First-principles data

According to HSE06 on r2SCAN geometries, a Ga atom (neighbours O at 1.80, 1.93 and 1.97 Å; nearest metal Ga at 2.90 Å; 1.71 Å from the defect) with the most spin in its sphere at an O vacancy with one H 2.4 Å away (charge 0; as H on metal; the missing O was bonded to 2 In and 1 Ga; the metals nearest to the vacant site are Ga at 1.7 Å, In at 2.0 Å, In at 2.6 Å, In at 3.1 Å and Ga at 3.5 Å) in In-Ga-O in the amorphous phase (In:Ga at. ratio 1:2) (remark: not checked against measurements; a learned potential made the glass; this method's Ga and In couplings were 30 to 70% too small in two measured radicals; the isotropic part lacks core polarization; this form is never the stable one in HSE06) has an isotropic component of the ⁶⁹Ga hyperfine coupling tensor of 3329 MHz, a smallest-magnitude ⁶⁹Ga A-tensor principal value of 3251 MHz, a principal ⁶⁹Ga HFCC (middle in magnitude) of 3253 MHz and a principal ⁶⁹Ga hyperfine coupling constant of largest magnitude of 3484 MHz.

At the HSE06 on r2SCAN geometries level, a Ga atom (neighbours O at 1.81, 1.83, 1.86 and 1.94 Å; nearest metal Zn at 3.17 Å; 5.26 Å from the defect) at an O vacancy holding one H (charge 0; as H on metal; the missing O was bonded to 1 Ga and 3 Zn; nearest metals Zn at 1.8 Å, Zn at 2.0 Å, Ga at 2.2 Å, Zn at 2.5 Å and Zn at 3.2 Å) in amorphous In-Ga-Zn oxide (In:Ga:Zn = 1:3:6) (remark: not checked against measurements; a learned potential made the glass; this method's Ga and In couplings were 30 to 70% too small in two measured radicals; the isotropic part lacks core polarization; this form is never the stable one in HSE06) shows an isotropic component of the ⁶⁹Ga hyperfine coupling tensor of 140 MHz, a smallest-magnitude ⁶⁹Ga A-tensor principal value of 132 MHz, a principal ⁶⁹Ga HFCC (middle in magnitude) of 132 MHz and a principal ⁶⁹Ga hyperfine coupling constant of largest magnitude of 155 MHz.